Task: estimate the r²SCAN result for AgIn [Imma].
Answer: density 8.812 g/cm3, average nearest-neighbor distance 2.839 Å, unit-cell parameter a 7.083 Å, unit-cell parameter b 8.345 Å and unit cell dimension c 5.679 Å

Task: estimate the PBE result for ZrCr$_{2}$Nb$_{2}$N$_{5}$ [Imm2] (remark: not the ground state).
Answer: density 7.222 g/cm3, average nearest-neighbor distance 2.125 Å, unit-cell parameter a 3.090 Å, unit-cell parameter b 4.379 Å, unit cell dimension c 15.33 Å and mean Cr-site bond distance (CN = 6) 2.128 Å

Task: estimate the r²SCAN result for YGa2AlN4 [R3m].
Answer: density 6.222 g/cm3, average nearest-neighbor distance 2.149 Å, unit-cell parameter a 3.096 Å, unit cell dimension c 30.03 Å and mean Ga-site bond distance (CN = 6) 2.154 Å

Q: What does PBE give for WCoGe [P-62m] (spins alternating (0001) planes)?
A: The density is 12.87 g/cm3 and the average nearest-neighbor distance is 2.423 Å.

Task: estimate the PBEsol result for TaWMo$_{2}$P$_{4}$ [P-6m2].
Answer: density 7.946 g/cm3, average nearest-neighbor distance 2.365 Å, unit-cell parameter a 4.094 Å, unit cell dimension c 9.798 Å and mean P-site bond distance (CN = 5) 2.399 Å

When unstrained AlAs (F-43m) is measured, the density is 3.79 g/cm³ (298 K).
Task: estimate the PBE result for zinc-blende AlAs [F-43m] (-1.5% biaxial strain in the (001) plane).
Answer: density 3.653 g/cm3, average nearest-neighbor distance 2.469 Å, shortest As–X distance (X in the first shell) 2.469 Å, maximum distance from As to its first-shell neighbors 2.469 Å and (001) out-of-plane strain 1.398 %

Task: estimate the PBE result for SrCaH4 [Pmn21].
Answer: density 2.714 g/cm3, average nearest-neighbor distance 2.360 Å, unit-cell parameter a 3.730 Å, unit-cell parameter b 6.142 Å, unit cell dimension c 7.037 Å and mean Sr-site bond distance (CN = 9) 2.539 Å

Q: What does PBE+D3(BJ) give for HfSeTe [P-3m1]?
A: The density is 8.005 g/cm3, the average nearest-neighbor distance is 2.748 Å, the unit-cell parameter a is 3.739 Å, the unit cell dimension c is 13.20 Å and the mean Hf-site bond distance (CN = 6) is 2.787 Å.